Calculated properties

At the GFN1-xTB (tight binding) level, LiAg3Cl4 (P-43m) (-2% biaxial strain in the (001) plane) shows a calculated Eg of 3.05 eV.
According to PBE, Sn2Ge5Si (Pm) (+1.5% uniaxial strain along [100]) has a calculated Eg of 0.00 eV.